DFT results

Calculations on the (0001) intrinsic stacking fault with ...ABABCBCB... stacking in hexagonal cadmium sulphide (CdS) (P63mc, No. 186) with HSE06 on r²SCAN geometries yield a change in electron potential energy across the fault in the direction of the cation face of -0.043 eV.
With DFT-r2SCAN, we obtain for wurtzite Al0.75Sc0.25N with Zn on 12.5% of the cation sites and compensating vacancies on 4.17% of the N sites (stress-free, one quasi-random Al30Sc12Zn6N46 cell, single domain) (remark: the same calculation in r2SCAN+rVV10 missed its lab check) a d33 of 17.3 pm/V, a d31 of -6.1 pm/V, a d15 of -2.5 pm/V and an effective piezoelectric coefficient d33,f of a clamped film along c of 10.67 pm/V.
Calculations on Zn on Ta's site in Ta (Im-3m) with DFT-PBEsol (remark: this method missed its lab check) yield a formation energy relative to the unstrained crystal at -1.5% hydrostatic volume strain of -65 meV, a formation energy relative to the unstrained crystal at +1.5% hydrostatic volume strain of 58 meV, a change in defect formation energy at -2% biaxial strain in the (110) plane of -116 meV, a change in defect formation energy at +2% biaxial strain in the (110) plane of 44 meV, a formation energy change ΔE_form (uniaxial stress ∥ [100], -1% strain) of -16 meV and a formation energy change ΔE_form (uniaxial stress ∥ [100], +1% strain) of 6 meV.
With DFT (LDA), we obtain for HfO2:(Lu,Nb) in the polar Pca2₁ phase, on 3.12% and 3.12% of cation sites respectively (stress-free, one quasi-random Hf30LuNbO64 cell, single domain, axis 1 the long one and 3 along the polarization as counted from fluorite) (remark: not checked against measurements) an e33 of -1.46 C/m², an e31 of -1.33 C/m², an e32 of -1.37 C/m², an e15 of -0.17 C/m² and an e24 of 0.73 C/m².
With RPBE on rescaled rev-vdW-DF2 geometries, we obtain for nitrogen interstitial in the subsurface region of RuAl(100) (Al-terminated) (the most weakly bound atom of an adsorbed layer of 5.6 N atoms/nm² (4 per cell), with the others left on the surface, most stable site up to 2.15 Å deep) (remark: the same calculation in rev-vdW-DF2 missed its lab check on pure metals; metastable, as a structure with another adatom moved lies lower) an energy difference ΔE with respect to N at the surface adsorption site of 1.52 eV.
With ωB97M-V//ωB97X-D3(BJ), we obtain for the gas-phase dissociation YCl2(OMe) → YCl2 + OCH3 (remark: not checked against measurements) a bond dissociation energy D_0 of 5.06 eV.
With binary-encounter-Bethe (BEB) theory on Hartree-Fock orbitals with an ωB97M-V threshold, we obtain for gaseous OsMe (name: methylosmium) (remark: not checked against measurements; Hartree-Fock's electronic state may differ from DFT's) a total electron ionization cross section at 8 eV of 0.0312 Å², a total electron ionization cross section at 10 eV of 0.570 Å², a total electron ionization cross section at 12 eV of 1.27 Å², a total electron ionization cross section at 15 eV of 2.61 Å², a total electron ionization cross section at 20 eV of 4.80 Å² and a total electron ionization cross section at 30 eV of 7.44 Å².
Calculations on a free-standing (112) slab of tetragonal (P42/nmc) HfO2 with 8 cation layers (indexed on a 3.6 × 3.6 × 5.2 Å cell, with 3 HF taken up on each face per 36 Å² cell) with r²SCAN+rVV10 (remark: the same calculation in HSE06 missed its lab check; it may have no barrier to the lower form; sensitive to the arrangement of H; only metastable; the k-mesh can miss a band edge) yield an IP (bulk VBM, average of both sides) of 7.92 eV.
With rev-vdW-DF2//r²SCAN+rVV10, we obtain for the reaction MoCl5 → MoCl4* + Cl* at a full inhibitor layer of hexanethiol (bound by HexSH + OH* → C6H13S* + H2O; 4.5 per nm²), less one molecule per cell, on amorphous Al2O3 with 7.2 OH per nm² (1.11 nm² cell) (remark: not checked against measurements; one patch of a glass that a learned potential made; the slab has a lower form; the top may be a constrained point on the way into the layer) an E_TS relative to the separated reactants of 0.08 eV, an activation energy from the adsorbed state of 0.80 eV and a TS energy on the inhibited surface relative to that on the uninhibited surface, each at its best site of 1.50 eV.
With HISS, we obtain for oxygen vacancy (V_O) close to the interface between amorphous SiO2 and amorphous InGaZnO4 (5.6 Å into the amorphous SiO2 from interface 1, at a site bonded to 2 Si) (remark: one site in one model; shallow levels aren't counted) a stable charge state across the a-InGaZnO4 band gap of 2 e.
With harmonic transition-state theory on optB88-vdW//rev-vdW-DF2, we obtain for the elementary step SiBrI2* → SiI2* + Br* on Si-terminated MoSi2(10-11) (hexagonal phase) (remark: the same calculation in rev-vdW-DF2 missed its lab check on barriers; the surface itself rearranges) a log10(k_1/s⁻¹), forward step, T = 200 °C of 9.6, a log10(k_1/s⁻¹), forward step, T = 300 °C of 10.2, a log10(k_1/s⁻¹), forward step, T = 400 °C of 10.6 and a log10 of the reverse rate constant in s⁻¹ at 300 °C, per site at unit coverages of 3.4.
With RPBE on rescaled rev-vdW-DF2 geometries, we obtain for the Ag_Al defect 2.2 Å beneath the Al/Ir-terminated (110) surface of IrAl (remark: the same calculation in rev-vdW-DF2 missed its lab check on pure metals) an Ag_Al defect formation energy with chemical potentials from solid Ag and solid Al of 3.63 eV and an energy change on moving the impurity to this site from an equivalent site 4.4 Å below the surface of 0.24 eV.
Calculations on the reaction SiF3* → SiF2* + F* on Mo(111) with r²SCAN+rVV10//rev-vdW-DF2 (remark: the same calculation in rev-vdW-DF2 missed its lab check) yield an energy barrier for the surface reaction from the adsorbed initial state of 0.62 eV.
Calculations on the reaction Cr(hfac)3* + 3 H* (on O) → Cr vacancy holding 3 H + Cr(hfac)3(g) at a top Cr atom (originally bonded to 5 O) on clean Cr2O3(01-12) (1.32 nm² cell) with HSE06-D3(BJ)//r²SCAN+rVV10 (remark: not checked against measurements; a state may be metastable; crowded by its periodic images) yield an etch product desorption energy of 4.17 eV.
Calculations on a N–N defect pair (NO–NO) in beta-gallium(III) oxide (C2/m, No. 12) (charge 0, on the O site with 3 Ga at 1.84 to 1.94 Å, atom: N with 1 N at 1.54 Å and 3 Ga at 1.94 to 2.03 Å, part of the defect) with PBEsol ΔSCF on r²SCAN geometries (remark: such values missed their lab check) yield a ΔE_B(N 1s) relative to N_O (q = -1) of 2.74 eV.
Calculations on the loss of one H atom from adsorbed CH2CHCHC to the Ni(111) surface, leaving CHCHCHC* and H* with rev-vdW-DF2 (remark: this method missed its lab check) yield an energy barrier for the surface reaction from the adsorbed initial state of 0.65 eV.